monoclinic Co2NiP6Si3 in C2
functional: r²SCAN
shortest bond length from P to its first coordination sphere: 2.149 angstrom
maximum first-shell bond length around phosphorus: 2.267 angstrom

monoclinic Cl2FOP in P21/c
functional: r2SCAN+D3(BJ)
shortest bond length from P to its first coordination sphere: 1.455 angstrom
maximum first-shell bond length around phosphorus: 1.540 angstrom

monoclinic AlB3P4 in Cm
functional: r²SCAN
shortest bond length from P to its first coordination sphere: 1.939 angstrom
maximum first-shell bond length around phosphorus: 2.298 angstrom